First-principles data

Mg2AuAg (space group Fm-3m, cubic), +1.5% isotropic strain within the (111) plane by EAM (force field) → strain energy per atom 4.760 meV/atom, average in-plane stress (tensile positive) 2.553 GPa
TaW (space group Cmmm, orthorhombic), +2.4% isotropic strain within the (001) plane by EAM (force field) → mean atomic volume 17.2 Å³/atom